First-principles data

Task: estimate the rVV10 result for trigonal SnB2O3F2 [P31m].
Answer: incompressibility 71 GPa